## MoSi7C8 (P3m1)
BEEF-vdW results
formation energy per atom: -0.15 eV atom⁻¹

## AlPt2Y (R-3m)
GGA-PBEsol results
formation energy per atom: -1.09 eV atom⁻¹

## W6Mo (Fmmm)
vdW-DF3-opt2 results
remark: doubtful: it includes the strain energy of another functional's geometry
formation energy per atom: 0.00 eV atom⁻¹

## GaCeO3 (R-3c)
SevenNet-l3i5 (machine-learned potential) results
formation energy per atom: -2.56 eV atom⁻¹

## NbHf4C5 (I4/m)
HSE results
remark: doubtful: it includes the strain energy of another functional's geometry
formation energy per atom: -1.00 eV atom⁻¹

## AuAgLa4Si4 (Cm)
r²SCAN results
formation energy per atom: -0.77 eV atom⁻¹

## ZrPtSi2 (Cmcm)
r²SCAN results
formation energy per atom: -0.89 eV atom⁻¹

## Ir2SrO6 (P-31m)
DFT-LDA results
remark: doubtful: it includes the strain energy of another functional's geometry
formation energy per atom: -1.70 eV atom⁻¹

## Au2PtIrBa6 (R3)
PET-MAD-S 1.6 (machine-learned potential) results
formation energy per atom: -0.57 eV atom⁻¹

## Pd4HfSc3 (R-3m)
r²SCAN results
formation energy per atom: -0.85 eV atom⁻¹

## WTi3 (Cmcm)
GGA-PBEsol results
formation energy per atom: 0.04 eV atom⁻¹

## Sb6S4Se2Te3 (Cm), 2D sheet, 1 monolayer
r2SCAN+rVV10 results
remark: doubtful: it includes the strain energy of another functional's geometry
formation energy per atom: -0.19 eV atom⁻¹

## Rb2TeSeS4 (P1)
HSE results
formation energy per atom: -0.53 eV atom⁻¹

## GaIrRuV (F-43m)
MACE-MPA-0 (machine-learned potential) results
formation energy per atom: -0.45 eV atom⁻¹

## KMgAgSe2 (P2/c)
PET-OMat-S (machine-learned potential) results
formation energy per atom: -0.93 eV atom⁻¹

## In3AgAu2Ca3 (P-62m)
WC results
remark: doubtful: it includes the strain energy of another functional's geometry
formation energy per atom: -0.62 eV atom⁻¹

## IrMnCrSi (F-43m)
SevenNet-0 (machine-learned potential) results
formation energy per atom: -0.41 eV atom⁻¹

## AlTaZrC (Imm2)
SevenNet-0 (machine-learned potential) results
formation energy per atom: -0.63 eV atom⁻¹

## RuCeSi3 (I4mm)
r²SCAN results
formation energy per atom: -0.73 eV atom⁻¹

## Ta4IrCo (P4/mcc)
optB86b-vdW results
remark: doubtful: it includes the strain energy of another functional's geometry
formation energy per atom: -0.32 eV atom⁻¹

## Ba3CaPd2O6 (C2)
vdW-DF-cx results
formation energy per atom: -2.29 eV atom⁻¹

## ZrO2 (C2/m)
GGA-PBEsol results
formation energy per atom: -3.46 eV atom⁻¹
experimental value: ZrO2 (baddeleyite, P21/c): formation enthalpy -262.7 kcal/mol

## Sr2TeH2 (I4/mmm)
HSE results
remark: doubtful: it includes the strain energy of another functional's geometry
formation energy per atom: -1.14 eV atom⁻¹

## GaTi5Sb2 (I4/mcm)
N12 results
remark: doubtful: it includes the strain energy of another functional's geometry
formation energy per atom: -0.69 eV atom⁻¹